Formula & Space group & Case & Functional & Remark & Energy of substitution [eV] \\
\hline
FeBi$_{2}$O$_{6}$ & P4$_{2}$/mnm & Bi-site Ti (Ti$_{Bi}$), 1 in 8 & HSE06 & doubtful: it includes the strain energy of another functional's geometry & -6.6 \\
NbIrZn & P-62m & Ga substituting for Zn, 1 in 9 & PBEsol & - & -0.7 \\
Fr2CrSe2 & Ibam & Fe substituting for Cr, 1 in 6 & PBEsol & - & 0.4 \\
AgAlTe$_{2}$ & I$\bar{4}$2d & Te-site Ge (Ge$_{Te}$), 1 in 16 & SCAN+rVV10 & doubtful: it includes the strain energy of another functional's geometry & 2.1 \\
HfZr$_{3}$S$_{4}$Se$_{4}$ & P3 & S-site Sb (Sb$_{S}$) (next to 1 Hf and 2 Zr), 1 in 12 & rVV10 & doubtful & 3.2 \\
Ca$_{3}$SiO & Imma & Ca-site Pt (Pt$_{Ca}$) (11-fold site), 1 in 18 & r²SCAN+rVV10 & - & 1.6 \\
InGa$_{3}$TeSe$_{3}$ & P3m1 & Se-site I (I$_{Se}$) (site 2 of 3), 1 in 12 & LDA & doubtful: it includes the strain energy of another functional's geometry & 0.7 \\
Pb$_{3}$Sn$_{3}$SSe$_{5}$ & P3m1 & Sn-site In (In$_{Sn}$) (site 2 of 3), 1 in 12 & WC & doubtful: it includes the strain energy of another functional's geometry & 0.1 \\
MgHg$_{3}$ZnTe$_{5}$ & Cm & Te-site I (I$_{Te}$) (site 3 of 5), 1 in 15 & PBEsol & doubtful: it relaxed to a cell whose proportions differ from the given one's by over 8% & 0.4 \\
Li$_{4}$MoO$_{5}$ & P$\bar{1}$ & O-site H (H$_{O}$) (site 2 of 5), 1 in 20 & PBEsol & - & 4.0 \\
La$_{2}$ScIr$_{4}$Ga$_{3}$ & C222 & La-site Ba (Ba$_{La}$), 1 in 6 & MS0 & doubtful: it includes the strain energy of another functional's geometry & 1.6 \\
Pb$_{2}$CdSeTe$_{2}$ & P$\bar{3}$m1 & Te-site Bi (Bi$_{Te}$), 1 in 8 & SevenNet-0 (machine-learned potential) & - & 1.0 \\